Computed values

According to optPBE-vdW, GaIn3Ca2Te8 (space group Pm, No. 6) (+2.4% biaxial strain in the (010) plane) has a theoretical smallest direct gap of 0.937 eV. At the DFT (r2SCAN) level, GaPd2Mg (space group Fm-3m, No. 225) shows a formation energy of -0.72 eV/atom.